Computed values

[RPBE ΔSCF on r2SCAN+rVV10 geometries] clean (110)-oriented RuAl surface, surface Ru atom (bonded to 6 Al and 4 Ru, and to O of the adsorbate; 0.1 Å above the adsorbate-free surface's top heavy atom) beside intact adsorbed SiMe3(OH), at a coverage of 1.00/nm² (remark: its lab check passed, but had no case like this): Ru 3d5/2 binding energy shift relative to the substrate peak = 0.09 eV